Calculations on Y6In2N [Fm-3m] with r²SCAN yield an interband imaginary permittivity ε″ at 3 eV of 7.0 and an interband imaginary permittivity ε″ at 5 eV of 11.
With r2SCAN+U, we obtain for magnesium tungsten oxide (MgW$_{4}$O$_{12}$) [P$\bar{4}$2m] a heat of formation of -2.20 eV atom⁻¹.
With r2SCAN shifted to the HSE06 gap, we obtain for BiCuIO$_{6}$ [C2/c] a refractive index n for 589 nm light polarised at 13° to the c axis of 2.16, a principal refractive index at 589 nm (15° from a) of 2.23 and an index of refraction for b-polarized light (589 nm) of 2.26.
With HSE06, we obtain for potassium cerium plutonium selenide (K$_{3}$Ce$_{2}$PuSe$_{6}$) [C2/m] a calculated band gap of 2.41 eV.
With r2SCAN+rVV10, we obtain for ordered PbSe$_{0.2}$S$_{0.8}$ [I4/mmm] a sulfur 3p band centre (filled states only, valence band top at zero) of -2.77 eV.
With r²SCAN, we obtain for palladium aluminum silicide (Pd$_{8}$AlSi$_{2}$) [C2/m] a heat of formation of -0.62 eV atom⁻¹.
With r²SCAN, we obtain for Ni7GaAs2 [I4/mmm] (remark: metallic, and in good metals electrons carry most of the heat) a Pugh's ratio B/G of 2.64, a longitudinal sound velocity of 5.67 km/s, a transverse wave speed c$_{T}$ of 2.84 km/s, a mean sound speed of 3.19 km/s, a θ$_{Debye}$ of 411 K and a minimum lattice thermal conductivity of 1.2 W/m-K.
With r²SCAN, we obtain for intermetallic Y$_{2}$Pt$_{9}$Bi [P4/mmm] a heat of formation of -0.71 eV atom⁻¹.